Computed values

compound	system	method	remark	result
a-InGaZnO (In:Ga:Zn = 2:2:1)	O atom (bonded to 2 In and 1 Ga; 3.39 Å from the defect) at interstitial H (charge +1; as a hydroxyl; nearest metals Zn at 2.3 Å, In at 2.5 Å, Zn at 2.6 Å, In at 2.6 Å and In at 2.8 Å)	LAK on r2SCAN geometries	such values missed their lab check; a learned potential made the glass	¹⁷O NMR quadrupolar coupling parameter C_Q 4.73 MHz
AbA BcB AbA BaB AcA polytype of 5-layer WS₂	stacking notation starts at the bottom, capitals mark anions	rev-vdW-DF2	not checked against measurements	fixed lattice constant (a = a_monolayer) 3.170 Å; interlayer binding energy per interface 22.62 meV/Å^2; dipole potential step (upper vacuum relative to lower vacuum) -61.0 mV; vertical electric polarisation P_2D (upwards taken as positive) -0.540 pC/m
magnesium-doped HfO₂ in the polar Pca2_1 phase, Mg on 3.12% of cation sites with compensating V_O on 1.56% of O sites	Hf₃₁MgO₆₃ SQS (one configuration), (111) film, in-plane strain 0% biaxial, single domain, long axis labelled 1, polarization axis labelled 3 with its sense taken from the fluorite parent	r2SCAN+rVV10	not checked against measurements	elastic stiffness constant C44 92 GPa; elastic stiffness constant C55 90 GPa; elastic stiffness constant C66 129 GPa
the gas-phase dissociative electron attachment e⁻ + Si(SH)4 → Si(SH)3⁻ + SH	-	r2SCAN-D4//ωB97X-D3(BJ)	not checked against measurements	thermodynamic threshold energy at 0 K 1.43 eV